Compound  Space group  System  Functional  Remark  Result
zinc blende gallium monophosphide  No. 216  Ga interstitial (Ga(i)), net magnetization 1 μB (q = +2), 0 μB (q = +1), metastable geometry for q = +1  r2SCAN  such energies were too low in their lab check  classical (Franck-Condon) emission energy for radiative electron capture at charge +2 1.42 eV; vertical optical transition energy for electron ionization at q = +1 1.61 eV; vertical emission energy for radiative hole capture at charge state +1 0.23 eV; vertical photoionisation energy for hole release from charge state +2 0.43 eV
gallium zinc oxide (amorphous, 1 Ga per 2 Zn)  -  Zn atom (bonded to 4 O; 3.70 Å from the defect) at an O vacancy holding one H (charge -1; as H on metal; the missing O was bonded to 1 Ga and 2 Zn; nearest metals Zn at 1.5 Å, Ga at 1.6 Å, Zn at 1.9 Å, Ga at 3.2 Å and Zn at 3.2 Å)  r2SCAN  not checked against measurements; a learned potential made the glass; metals trap two of the electrons, and in HSE06 such forms are almost never as stable as charge +1; without the cell's charged background, about 0.2 eV higher per unit of positive charge; with the core hole its sign may differ  initial-state zinc 1s core-electron binding energy minus its mean value in the film without defects -0.14 eV; Zn 1s BE shift (initial state only, same atom, defective minus pristine) -0.15 eV